formula	space group	system	functional	remark	electron effective mass m* [m_e]
Ge3Si3N8	C2	[001] axis strained uniaxially by -2.4%	PBE	-	0.43
Pb4S2SeTe	Pm	-	r²SCAN	doubtful	0.29
Pb2SbNbO6	Amm2	+2.4% biaxial strain parallel to (001)	r²SCAN	-	0.72
WMoO6	-	sheet, +1.5% uniaxial strain along a shortest lattice vector	PBEsol+U	-	0.32
tetragonal SrSnO3	I4/mcm	+3% biaxial strain in the (100) plane	r²SCAN	-	0.29
Pb3GeO4	Cm	at p = 3 GPa	LDA	-	0.28
In4Ga3AlN8	Pm	-	PBE	-	0.07
YScSi2O7	C2	+2.4% biaxial strain in the (001) plane	PBEsol	doubtful	1.94
YGe2SbTe5	P3m1	at p = 4 GPa	rev-vdW-DF2	doubtful	0.17
Sc4AlGaN6	P4/nmm	(100) in-plane biaxial strain of +1.5%, no out-of-plane cell relaxation	PBEsol	doubtful: the gap is so narrow that the bands may be inverted	0.22
AuAlSSe	Cc	-	PBEsol	-	0.36
In2PI	R3m	-	PBE+D3	-	0.42
K4AgCl5	Immm	-	PBE	-	0.56
KLiNb2O6	C2	(001) in-plane biaxial strain of +2.4%, no out-of-plane cell relaxation	PBEsol	doubtful	2.80
Mo2TeS3	Cm	[001] axis strained uniaxially by +3%	PBE+D3(BJ)	doubtful: the k-points may have missed a band edge, or a crossing of bands	0.62
GeSn2SiO8	Cmm2	-	r²SCAN	-	0.26
LiNbS3	R-3	[1-100] axis strained uniaxially by -1.5%	PBEsol	doubtful	0.86
GeHfO3	Pm-3m	at p = 3 GPa	PBEsol	-	0.27
ScAlO3	-	free-standing 2D crystal	PBEsol+SOC	-	0.72
Ba3B2As4	P212121	-	PBEsol	-	0.70
Ge9Si	R3m	-	r2SCAN+rVV10	doubtful	0.05
KCu2NbSe4	Ama2	-	SCAN	doubtful	1.49
Cd2Sc2InGaO8	C2/m	(010) in-plane biaxial strain of -3%, no out-of-plane cell relaxation	PBE	-	0.27
Ba2ZrTiO6	Fm-3m	-	AM05	-	0.58
In2GaAlO6	R3	-	PBEsol	-	0.23
Ag2InGaO4	P-6m2	-	LDA+U	doubtful: the gap is so narrow that the bands may be inverted	0.26
Ca2TiSiO6	P4/mmm	+1% strain along [110], no Poisson relaxation	LAK	doubtful	0.64
K2Zn6O7	P42/mnm	+0.75% biaxial strain parallel to (100)	r²SCAN	-	0.26
Cs2PbCdCl6	P4/mmm	+1% biaxial strain parallel to (001)	PBEsol	-	0.37
LaCuOS	P4/nmm	(110) in-plane biaxial strain of +1.5%, no out-of-plane cell relaxation	PW91	doubtful	0.74
Hf2ZrTiO8	Cmm2	[100] axis strained uniaxially by -1%	MS2	doubtful	1.51
Pb2MoWO8	I-4	-3% strain along [110], no Poisson relaxation	PBE	doubtful	1.27